compound, space group, system, method, result
CuAu-ordered CuInS2, P-4m2, +1% biaxial strain in the (001) plane, LDA, strain energy per atom 1.071 meV/atom; average in-plane stress (tensile positive) 0.825 GPa
wurtzite BP, -, -0.8% axial strain in the [0001] direction, PBEsol, strain energy per atom 1.123 meV/atom; longitudinal stress in uniaxial tension (+) or compression (−) -3.779 GPa